Formula & Case & Method & Sphere-integrated magnetic moment on the SiF fragment after 119.8 fs [Bohr magnetons] \\
\hline
Si(111), with one H on each top Si atom, then modified (H replaced by F: 0.9 per nm²) & recoil ejection of SiF from the surface, kick along the outward normal to the group SiF as a whole, which has 3 Si-Si bonds to the surface and whose Si lies 1.63 Å below the highest atom, 1.15 nm² cell at 0 K, one trajectory after a recoil of 8.119 eV & r2SCAN molecular dynamics & 0.29 \\